Relaxed structures from a DFT study of interstitial C near the interface of SiO2 on Si3N4

They can include metastable forms and reference structures, such as a clean host or a free molecule. Learned potentials proposed many of the starting structures, and made any amorphous part.

A periodic cell (CH11N81O75Si97), relaxed in r2SCAN:
265
Lattice="11.3 0 0 0 11.3 0 0.0291 0.0511 25.4063" pbc="T T T"
O 6.289 10.127 0.176
Si 9.276 3.574 0.349
O 9.272 5.462 0.259
N 1.715 6.419 0.331
Si 6.822 8.601 0.286
Si 3.179 9.695 0.312
O 10.841 3.169 0.353
N 10.641 7.81 0.396
O 10.227 10.646 0.389
O 5.04 5.867 0.756
N 4.145 8.318 0.826
N 1.606 9.24 0.829
Si 0.77 2.111 0.871
N 3.739 11.117 1.078
Si 5.974 4.639 1.215
Si 5.489 10.935 1.299
Si 3.294 3.744 1.355
Si 10.016 6.566 1.437
O 2.192 2.576 1.55
N 6.197 1.098 1.598
N 8.467 2.9 1.599
N 6.571 7.913 1.849
N 4.872 3.469 1.89
Si 1.491 6.118 1.976
Si 10.288 11.121 1.988
N 0.211 1.115 2.128
N 11.177 5.467 2.055
Si 7.764 1.413 2.224
N 2.662 4.954 2.361
N 7.073 5.182 2.445
Si 4.987 8.409 2.394
N 8.769 0.183 2.507
Si 1.24 9.187 2.539
Si 5.446 2.116 2.78
N 10.965 9.772 2.825
N 5.162 10.049 2.804
N 9.077 7.015 2.867
Si 3.703 11.004 2.875
Si 7.967 3.792 2.98
Si 7.319 6.85 2.96
N 1.434 7.537 3.065
H 10.258 9.157 3.202
N 6.967 2.488 3.515
H 3.545 6.912 3.489
N 2.302 10.206 3.463
N 4.205 1.232 3.645
Si 10.924 4.636 3.55
N 4.343 7.487 3.704
Si 0.543 1.753 3.8
N 0.821 3.465 3.797
N 9.454 3.876 3.848
H 9.594 1.209 3.851
Si 2.326 4.262 3.886
N 10.359 1.346 4.525
Si 9.583 6.708 4.551
N 6.762 7.341 4.579
N 11.107 6.038 4.68
Si 1.297 6.942 4.738
N 2.371 5.689 4.761
N 1.835 1.155 4.85
N 3.365 3.522 5.019
Si 3.414 1.852 5.1
Si 1.809 10.727 5.062
N 8.382 5.551 5.168
Si 5.182 7.199 5.174
H 7.414 2.44 5.262
Si 9.009 4.025 5.546
N 0.272 10.375 5.688
Si 10.24 0.31 5.806
N 9.192 7.803 5.833
Si 7.722 6.853 5.943
N 8.042 2.719 6.032
Si 3.256 4.985 5.987
N 4.816 5.66 6.042
N 1.8 7.713 6.231
N 3.025 10.152 6.192
N 8.881 10.682 6.301
H 5.518 10.691 6.385
H 10.763 5.106 6.492
N 5.016 8.282 6.561
N 4.099 1.528 6.675
N 10.113 4.378 6.761
Si 3.301 8.539 6.796
Si 9.249 9.085 6.909
Si 4.24 11.127 6.938
N 10.711 0.844 7.332
N 2.228 5.169 7.396
N 6.948 6.562 7.422
Si 0.326 10.622 7.388
Si 5.745 5.266 7.453
Si 7.431 2.491 7.6
N 6.015 3.539 7.674
Si 1.784 6.795 7.759
N 7.65 9.163 7.768
Si 7.946 10.898 7.764
N 6.759 0.865 7.93
Si 6.278 8.145 7.869
N 10.719 9.275 7.977
Si 4.625 2.535 8.077
N 1.604 0.192 8.156
N 0.545 3.15 8.314
Si 10.213 3.8 8.323
N 3.125 7.696 8.332
Si 0.504 1.481 8.429
N 8.893 2.713 8.566
Si 1.919 4.059 8.655
N 4.19 10.822 8.674
N 3.226 3.079 8.886
N 4.852 5.543 8.868
N 0.547 6.939 8.974
Si 5.627 0.354 9.232
N 8.84 11.169 9.209
Si 0.207 8.599 9.325
Si 2.579 10.952 9.435
Si 4.254 7.021 9.454
N 5.571 8.153 9.481
Si 9.383 1.454 9.629
H 5.219 4.981 9.628
N 5.061 1.841 9.7
N 10.194 4.846 9.679
N 1.675 9.537 9.886
N 11.069 1.242 9.996
N 1.691 4.823 10.199
H 9.375 4.777 10.265
Si 0.229 5.734 10.253
N 6.43 10.649 10.318
Si 3.549 2.292 10.418
N 2.403 0.982 10.679
Si 8.018 11.174 10.696
N 10.893 8.682 10.924
Si 5.835 9.139 10.86
N 8.42 1.567 11.032
N 3.841 6.502 11.054
H 8.786 7.045 11.101
Si 0.653 0.839 11.387
Si 2.919 5.022 11.373
Si 1.172 9.2 11.489
N 3.707 3.49 11.696
Si 9.972 7.542 11.809
N 11.16 6.249 11.89
O 7.011 8.724 11.942
N 4.442 9.191 11.937
N 8.697 10.719 12.233
Si 3.759 7.642 12.339
N 0.966 10.663 12.308
N 2.03 8.003 12.429
Si 9.093 1.125 12.52
N 10.784 1.557 12.616
O 2.231 5.403 12.813
O 5.687 4.768 12.89
Si 1.153 6.607 12.974
Si 7.427 9.918 13.01
N 6.093 11.058 13.059
Si 4.62 3.551 13.198
Si 4.602 10.261 13.339
N 9.646 8.184 13.36
O 5.511 2.265 13.541
H 10.196 9.023 13.526
O 3.269 11.169 13.565
O 8.105 1.57 13.754
N 4.685 7.052 13.759
Si 1.713 10.742 13.836
Si 6.056 5.977 13.905
O 7.505 6.771 13.924
Si 6.544 1.133 13.98
O 1.39 2.917 14.002
Si 0.174 1.865 14.119
O 3.715 3.747 14.57
O 0.854 6.881 14.559
Si 8.45 7.968 14.557
O 0.863 0.504 14.684
O 1.603 9.409 14.709
N 7.579 9.449 14.665
N 4.847 9.547 14.918
O 10.431 2.371 15.224
Si 2.342 3.245 15.285
O 6.239 5.16 15.31
Si 4.548 7.91 15.255
O 6.379 0.535 15.498
Si 1.577 8.009 15.493
Si 6.293 10.187 15.638
O 3.092 7.586 15.866
O 9.165 7.819 16
O 2.499 1.878 16.204
O 1.537 4.357 16.19
O 5.694 7.407 16.32
Si 6.399 5.979 16.693
Si 10.367 2.098 16.812
O 10.583 5.838 16.833
O 0.87 8.26 16.919
O 8.858 1.651 17.1
Si 9.367 6.816 17.248
O 6.207 9.932 17.247
O 0.166 1.024 17.288
Si 0.361 4.714 17.269
O 7.9 6.098 17.312
Si 1.775 0.932 17.363
O 2.026 10.607 17.488
O 10.731 3.442 17.609
O 5.549 5.157 17.752
Si 1.299 9.281 18.119
O 4.779 2.829 18.375
Si 8.072 1.807 18.49
O 6.944 0.706 18.622
O 7.377 3.267 18.585
O 1.077 5.17 18.631
Si 5.913 10.794 18.589
O 4.464 0.194 18.707
O 2.365 1.618 18.717
Si 5.906 3.937 18.73
O 9.714 7.528 18.683
O 11.184 9.703 18.803
Si 3.931 1.669 19.121
O 2.244 8.452 19.177
O 9.165 1.474 19.634
Si 10.036 8.857 19.581
O 8.623 9.613 19.811
O 6.095 9.907 19.939
O 5.883 4.649 20.175
Si 1.051 4.967 20.226
O 3.993 6.603 20.242
Si 2.639 7.501 20.449
O 2.148 3.85 20.618
O 4.099 2.077 20.68
O 10.895 4.418 20.733
O 1.448 6.438 20.807
Si 7.421 9.935 20.869
Si 4.991 5.632 21.097
O 10.621 8.737 21.106
Si 9.063 1.042 21.188
O 7.718 0.142 21.464
Si 3.348 3.241 21.518
O 10.276 0.074 21.632
O 2.931 8.459 21.728
O 9.118 2.528 21.891
Si 10.354 3.597 22.03
O 4.199 4.538 22.003
O 5.977 6.537 21.986
O 7.264 8.855 22.07
Si 10.854 9.962 22.18
O 1.136 10.251 22.39
O 0.215 2.659 22.6
O 2.834 2.474 22.827
Si 6.86 7.515 22.906
Si 2.194 9.171 22.968
O 9.962 4.755 23.105
O 8.27 6.741 23.272
O 10.139 9.492 23.549
Si 1.476 2.902 23.561
H 7.663 3.129 23.735
O 1.498 4.581 23.669
O 1.256 8.093 23.756
Si 8.759 5.391 23.954
O 3.659 6.516 24.016
O 3.222 9.779 24.067
N 6.097 7.759 24.407
C 7.84 3.901 24.479
Si 2.52 5.469 24.578
O 1.322 1.838 24.775
Si 4.692 7.125 25.146
Si 9.874 9.281 25.132
O 3.327 4.218 25.218
O 6.676 4.113 25.251
Si 1.016 7.948 25.347
O 8.387 8.747 25.323

A periodic cell (CH11N81O75Si97, charge -1, net moment 1 μB), relaxed in r2SCAN:
265
Lattice="11.3 0 0 0 11.3 0 0.0291 0.0511 25.4063" pbc="T T T"
O 6.276 10.153 0.142
N 1.744 6.486 0.337
Si 6.835 8.635 0.254
Si 3.19 9.754 0.322
Si 9.831 2.839 0.435
O 8.833 6.054 0.418
N 10.671 7.897 0.424
O 10.338 10.625 0.424
O 4.905 5.964 0.853
N 4.144 8.393 0.854
N 1.637 9.295 0.861
Si 1.09 1.982 1.132
Si 6.03 4.841 1.149
N 3.763 11.167 1.086
N 8.427 2.994 1.337
O 11.185 3.065 1.304
Si 3.406 3.784 1.33
Si 5.514 10.966 1.278
Si 9.948 6.671 1.43
N 6.26 1.109 1.544
O 2.556 2.438 1.649
N 5.024 3.54 1.748
N 6.61 7.966 1.84
N 11.148 5.569 2.007
Si 1.487 6.135 1.958
Si 10.441 11.082 2.023
Si 7.84 1.488 2.104
N 0.551 0.854 2.28
N 2.63 4.917 2.328
N 8.956 0.367 2.443
Si 5.029 8.458 2.394
N 7.089 5.265 2.451
Si 1.3 9.197 2.574
Si 5.534 2.175 2.697
Si 8.031 3.856 2.792
N 5.214 10.099 2.796
N 9.119 7.121 2.942
N 11 9.709 2.899
Si 3.756 11.046 2.883
Si 7.377 6.917 2.968
N 1.513 7.539 3.072
H 10.297 9.004 3.08
N 7.064 2.553 3.392
Si 10.963 4.609 3.432
H 3.534 7.059 3.509
N 2.392 10.19 3.508
N 4.306 1.285 3.63
N 9.475 3.882 3.729
N 4.405 7.525 3.711
H 9.689 1.219 3.814
N 0.867 3.444 3.816
Si 0.645 1.714 3.877
Si 2.363 4.251 3.877
N 10.416 1.368 4.545
N 11.166 6.004 4.645
Si 9.649 6.701 4.565
N 6.817 7.355 4.606
N 2.436 5.687 4.744
Si 1.339 6.921 4.722
N 1.942 1.148 4.919
N 3.429 3.529 5.011
Si 3.516 1.864 5.099
Si 1.884 10.72 5.09
H 7.401 2.441 5.191
N 8.451 5.532 5.177
Si 5.234 7.208 5.174
Si 9.039 3.971 5.436
N 0.332 10.386 5.696
Si 10.282 0.305 5.801
N 9.258 7.768 5.88
N 8.033 2.7 5.963
Si 3.309 4.987 5.971
N 4.865 5.667 6.048
Si 7.782 6.824 5.951
N 1.846 7.701 6.223
N 3.071 10.142 6.238
H 10.912 4.891 6.323
N 8.923 10.671 6.299
H 5.557 10.675 6.415
N 10.213 4.22 6.623
N 5.059 8.274 6.578
N 4.172 1.53 6.69
Si 3.346 8.525 6.803
Si 9.29 9.074 6.914
Si 4.284 11.127 6.963
N 10.743 0.838 7.337
N 2.272 5.166 7.386
N 6.997 6.55 7.434
Si 0.367 10.624 7.39
Si 7.463 2.482 7.548
Si 5.789 5.266 7.454
N 6.058 3.539 7.676
Si 1.82 6.791 7.746
N 7.69 9.159 7.777
Si 7.982 10.891 7.759
N 6.796 0.861 7.933
Si 6.322 8.134 7.869
N 10.759 9.282 7.98
Si 4.672 2.54 8.089
N 1.639 0.194 8.169
Si 10.259 3.775 8.229
N 0.594 3.142 8.3
N 3.156 7.689 8.338
Si 0.539 1.479 8.426
N 8.923 2.708 8.515
Si 1.959 4.056 8.642
N 4.224 10.831 8.7
N 3.267 3.082 8.894
N 4.891 5.536 8.871
N 0.585 6.948 8.966
Si 5.665 0.363 9.241
N 8.876 11.167 9.206
Si 0.242 8.601 9.32
Si 2.609 10.954 9.447
Si 4.285 7.013 9.451
N 5.606 8.143 9.484
Si 9.405 1.465 9.603
N 10.224 4.842 9.582
H 5.26 4.978 9.633
N 5.099 1.849 9.721
N 1.703 9.539 9.895
N 11.09 1.26 9.991
H 9.341 4.881 10.07
N 1.702 4.817 10.184
Si 0.24 5.727 10.211
N 6.463 10.646 10.32
Si 3.574 2.29 10.424
N 2.424 0.983 10.691
Si 8.05 11.177 10.688
N 10.905 8.686 10.915
Si 5.856 9.139 10.853
N 8.439 1.576 11.008
N 3.852 6.495 11.05
H 8.792 7.055 11.063
Si 0.661 0.853 11.383
Si 2.922 5.018 11.364
Si 1.177 9.209 11.487
N 3.691 3.482 11.713
Si 9.975 7.541 11.785
N 11.159 6.242 11.855
O 7.023 8.731 11.95
N 4.452 9.185 11.926
N 8.702 10.74 12.243
Si 3.759 7.64 12.328
N 0.955 10.672 12.303
N 2.031 8.006 12.425
Si 9.09 1.151 12.509
N 10.785 1.58 12.611
O 2.227 5.405 12.8
O 5.653 4.754 12.913
Si 1.146 6.604 12.95
Si 7.428 9.933 13.011
N 6.084 11.064 13.053
Si 4.576 3.547 13.232
N 9.628 8.169 13.344
Si 4.598 10.256 13.325
H 10.179 9.005 13.515
O 5.462 2.258 13.58
O 3.26 11.156 13.558
O 8.076 1.601 13.725
N 4.665 7.048 13.759
Si 1.699 10.75 13.829
Si 6.03 5.97 13.913
O 7.479 6.76 13.916
Si 6.526 1.139 13.976
Si 0.147 1.889 14.126
O 1.314 2.998 14.079
O 0.833 6.876 14.534
Si 8.428 7.958 14.543
O 3.666 3.75 14.607
O 0.874 0.537 14.666
O 1.553 9.419 14.701
N 7.567 9.448 14.664
N 4.835 9.541 14.902
O 10.355 2.334 15.211
O 6.212 5.155 15.318
Si 4.521 7.909 15.252
Si 2.296 3.271 15.353
O 6.376 0.53 15.491
Si 1.539 8.011 15.475
Si 6.271 10.185 15.635
O 3.057 7.603 15.85
O 9.126 7.793 15.991
O 2.443 1.876 16.228
O 1.526 4.363 16.321
O 5.649 7.394 16.33
Si 6.351 5.963 16.709
Si 10.277 2.074 16.799
O 10.521 5.798 16.802
O 0.819 8.245 16.895
O 8.753 1.67 17.072
Si 9.324 6.789 17.242
O 6.122 9.937 17.24
O 0.081 0.995 17.258
Si 0.279 4.696 17.339
O 7.849 6.089 17.326
Si 1.69 0.919 17.365
O 1.951 10.595 17.483
O 10.655 3.405 17.608
O 5.495 5.126 17.75
Si 1.207 9.272 18.106
O 4.686 2.82 18.429
Si 7.985 1.793 18.481
O 6.841 0.707 18.597
O 7.292 3.252 18.632
Si 5.819 10.788 18.593
O 2.258 1.604 18.725
O 9.697 7.482 18.674
O 11.077 9.701 18.748
O 4.371 0.191 18.751
Si 5.82 3.928 18.77
O 0.827 5.175 18.764
Si 3.817 1.663 19.16
O 2.106 8.445 19.196
O 9.1 1.394 19.573
Si 9.979 8.826 19.569
O 8.539 9.525 19.778
O 6.019 9.873 19.916
O 5.766 4.668 20.198
O 3.803 6.544 20.17
Si 0.823 4.993 20.372
Si 2.504 7.49 20.469
O 3.908 2.083 20.717
O 1.91 3.838 20.687
Si 7.349 9.863 20.845
O 1.299 6.467 20.889
O 10.671 4.532 20.975
Si 8.998 0.976 21.137
Si 4.813 5.635 21.081
O 10.597 8.737 21.078
O 7.67 0.061 21.423
O 10.251 0.054 21.554
Si 3.141 3.241 21.556
O 2.891 8.447 21.727
O 8.972 2.438 21.83
O 4.019 4.541 21.982
O 5.695 6.638 21.954
O 7.191 8.792 22.041
Si 10.848 9.97 22.146
Si 10.097 3.571 22.193
O 1.134 10.265 22.338
O 0.058 2.685 22.692
O 2.655 2.49 22.879
Si 6.698 7.483 22.887
Si 2.185 9.202 22.968
O 7.963 6.542 23.248
O 10.152 9.548 23.53
Si 1.32 2.978 23.643
C 9.437 4.4 23.709
O 1.429 4.66 23.667
O 1.246 8.156 23.781
O 3.636 6.548 24.022
O 3.212 9.826 24.066
N 6.024 7.81 24.418
Si 8.183 5.485 24.471
Si 2.484 5.51 24.577
O 10.276 4.026 24.732
O 1.24 1.972 24.917
H 9.802 1.614 25.122
O 6.817 4.802 25.082
Si 9.9 9.315 25.116
O 3.268 4.23 25.195
Si 4.629 7.189 25.175
O 8.381 8.859 25.239
Si 1.027 8.013 25.38

A periodic cell (CH11N81O75Si97, charge -1, net moment 1 μB), relaxed in r2SCAN:
265
Lattice="11.3 0 0 0 11.3 0 0.0291 0.0511 25.4063" pbc="T T T"
O 6.27 10.178 0.141
Si 9.838 2.865 0.187
N 1.715 6.443 0.325
Si 6.798 8.653 0.273
Si 3.161 9.78 0.315
O 8.904 5.874 0.436
N 10.649 7.859 0.404
O 10.312 10.595 0.386
O 0.022 3.213 0.822
N 1.606 9.285 0.832
N 4.114 8.438 0.867
O 4.772 6.049 1.02
Si 1.095 2.002 1.051
N 3.737 11.193 1.079
N 8.52 2.998 1.28
Si 5.9 4.927 1.302
Si 5.493 11.002 1.262
Si 3.37 3.775 1.409
Si 9.939 6.651 1.435
N 6.229 1.158 1.502
O 2.507 2.447 1.732
N 4.973 3.584 1.877
N 6.582 7.984 1.859
Si 7.844 1.508 2.027
N 11.135 5.571 2.028
Si 1.464 6.142 1.962
Si 10.379 11.108 1.969
N 0.411 0.982 2.215
N 8.875 0.317 2.405
N 2.59 4.934 2.357
Si 5 8.492 2.405
N 7.077 5.29 2.495
Si 1.27 9.214 2.547
Si 5.544 2.185 2.714
Si 8.059 3.867 2.723
N 5.201 10.135 2.788
N 9.104 7.138 2.936
N 10.983 9.76 2.866
Si 3.741 11.076 2.874
Si 7.362 6.948 2.99
N 1.483 7.562 3.064
H 10.275 9.066 3.075
N 7.102 2.566 3.33
Si 10.938 4.658 3.466
H 3.532 7.06 3.516
N 2.355 10.23 3.47
N 4.308 1.297 3.645
N 9.456 3.919 3.721
N 4.375 7.57 3.732
H 9.633 1.2 3.802
Si 0.584 1.746 3.838
N 0.816 3.469 3.8
Si 2.315 4.269 3.897
N 10.366 1.368 4.521
Si 9.627 6.732 4.571
N 6.799 7.388 4.621
N 11.145 6.041 4.661
Si 1.322 6.955 4.723
N 2.404 5.71 4.755
N 1.9 1.174 4.874
N 3.382 3.546 5.024
Si 3.48 1.881 5.09
Si 1.853 10.745 5.062
H 7.383 2.445 5.175
N 8.438 5.563 5.188
Si 5.215 7.239 5.185
Si 9.004 3.991 5.422
N 0.308 10.401 5.683
Si 10.258 0.321 5.793
N 9.237 7.798 5.881
N 8.001 2.719 5.951
Si 3.287 5.01 5.976
N 4.845 5.689 6.045
Si 7.765 6.849 5.962
N 1.827 7.727 6.226
N 3.049 10.166 6.21
H 10.875 4.908 6.317
N 8.902 10.69 6.302
H 5.538 10.702 6.389
N 10.189 4.219 6.607
N 5.04 8.301 6.587
N 4.138 1.548 6.683
Si 3.324 8.553 6.802
Si 9.272 9.097 6.921
Si 4.264 11.145 6.943
N 10.731 0.855 7.324
N 2.254 5.185 7.391
N 6.976 6.569 7.439
Si 0.352 10.64 7.377
Si 7.439 2.495 7.54
Si 5.769 5.282 7.452
N 6.035 3.553 7.671
Si 1.803 6.81 7.746
N 7.672 9.177 7.784
Si 7.962 10.909 7.76
N 6.773 0.875 7.925
Si 6.303 8.153 7.876
N 10.744 9.302 7.978
Si 4.647 2.553 8.083
N 1.623 0.205 8.161
Si 10.24 3.784 8.216
N 0.576 3.154 8.293
N 3.139 7.708 8.337
Si 0.522 1.491 8.421
N 8.902 2.718 8.507
Si 1.939 4.07 8.641
N 4.208 10.839 8.682
N 3.248 3.096 8.895
N 4.87 5.551 8.867
N 0.569 6.963 8.964
Si 5.645 0.372 9.233
N 8.855 11.188 9.206
Si 0.23 8.618 9.316
Si 4.266 7.027 9.45
Si 2.595 10.963 9.437
N 5.588 8.156 9.489
Si 9.389 1.483 9.605
N 10.209 4.853 9.569
H 5.237 4.989 9.627
N 5.078 1.857 9.712
N 1.693 9.55 9.89
N 11.077 1.27 9.989
H 9.318 4.918 10.039
N 1.685 4.824 10.185
Si 0.226 5.736 10.206
N 6.444 10.663 10.321
Si 3.556 2.298 10.421
N 2.411 0.987 10.684
Si 8.033 11.195 10.69
N 10.898 8.698 10.911
Si 5.847 9.15 10.857
N 8.43 1.593 11.015
N 3.837 6.498 11.047
H 8.788 7.064 11.048
Si 0.652 0.856 11.382
Si 2.908 5.02 11.364
Si 1.172 9.214 11.484
N 3.671 3.48 11.718
N 11.149 6.25 11.85
Si 9.97 7.549 11.775
O 7.025 8.739 11.941
N 4.449 9.185 11.934
N 8.698 10.751 12.239
Si 3.752 7.64 12.328
N 0.955 10.675 12.304
N 2.023 8.009 12.424
Si 9.087 1.16 12.513
N 10.786 1.585 12.616
O 2.215 5.406 12.801
O 5.638 4.744 12.896
Si 1.136 6.608 12.95
Si 7.437 9.929 13.012
N 6.089 11.056 13.063
Si 4.564 3.538 13.236
N 9.627 8.174 13.332
Si 4.602 10.248 13.337
H 10.18 9.007 13.511
O 5.455 2.249 13.582
O 3.261 11.142 13.568
O 8.072 1.604 13.73
N 4.669 7.042 13.749
Si 1.698 10.738 13.832
Si 6.033 5.961 13.888
O 7.482 6.754 13.887
Si 6.525 1.135 13.985
Si 0.151 1.879 14.135
O 1.318 2.988 14.117
O 0.83 6.872 14.537
Si 8.437 7.938 14.533
O 3.666 3.735 14.622
O 0.874 0.524 14.668
O 1.549 9.41 14.713
N 7.584 9.432 14.665
N 4.849 9.53 14.912
O 10.358 2.303 15.224
Si 4.533 7.895 15.247
O 6.23 5.138 15.285
Si 2.31 3.234 15.389
O 6.383 0.517 15.499
Si 1.546 7.998 15.482
Si 6.291 10.17 15.638
O 3.068 7.588 15.842
O 9.158 7.729 15.965
O 2.479 1.824 16.238
O 5.668 7.372 16.314
O 1.545 4.296 16.396
Si 6.37 5.937 16.68
Si 10.294 2.02 16.809
O 10.575 5.76 16.857
O 0.844 8.214 16.913
O 8.782 1.564 17.067
Si 9.346 6.739 17.232
O 6.178 9.903 17.242
O 0.123 0.971 17.274
O 7.869 6.042 17.296
Si 1.731 0.881 17.392
Si 0.291 4.627 17.412
O 1.972 10.554 17.528
O 10.622 3.358 17.627
O 5.503 5.097 17.708
Si 1.236 9.221 18.141
O 4.725 2.797 18.388
Si 8.012 1.751 18.468
O 6.865 0.674 18.628
O 7.329 3.219 18.552
Si 5.859 10.746 18.596
O 4.407 0.148 18.705
O 2.314 1.574 18.744
Si 5.866 3.903 18.72
O 9.689 7.436 18.664
O 11.105 9.634 18.79
O 0.824 5.035 18.867
Si 3.887 1.627 19.134
O 2.143 8.377 19.218
O 9.122 1.391 19.573
Si 9.993 8.749 19.586
O 8.56 9.457 19.814
O 6.046 9.841 19.929
O 5.87 4.662 20.139
O 3.919 6.536 20.182
Si 0.96 4.879 20.476
Si 2.59 7.436 20.488
O 4.079 2.024 20.688
O 2.104 3.762 20.734
O 1.431 6.374 20.934
Si 7.373 9.839 20.868
Si 9.079 0.891 21.112
Si 4.95 5.622 21.065
O 10.617 8.584 21.086
O 10.893 4.377 21.216
O 10.291 11.186 21.436
O 7.713 11.341 21.417
Si 3.371 3.189 21.567
O 2.959 8.403 21.745
O 9.238 2.279 21.894
O 4.205 4.514 21.982
O 5.834 6.602 21.96
O 7.203 8.812 22.101
Si 10.866 9.845 22.121
O 1.144 10.18 22.305
Si 10.449 3.265 22.359
O 0.44 2.344 22.666
O 3.024 2.431 22.935
Si 6.728 7.502 22.951
Si 2.21 9.156 22.962
O 8.009 6.645 23.444
O 10.141 9.483 23.51
Si 1.636 2.766 23.662
O 8.472 4.238 23.702
O 1.519 4.465 23.704
O 1.264 8.109 23.767
C 9.751 3.8 23.964
O 3.642 6.487 24.06
O 3.204 9.824 24.06
N 5.97 7.817 24.452
Si 2.494 5.434 24.607
Si 7.991 5.496 24.597
O 1.537 1.744 24.915
Si 9.874 9.277 25.1
H 9.892 1.493 25.202
O 6.601 4.956 25.214
Si 4.581 7.194 25.227
O 3.318 4.198 25.264
O 8.356 8.825 25.271
Si 1.013 7.982 25.361
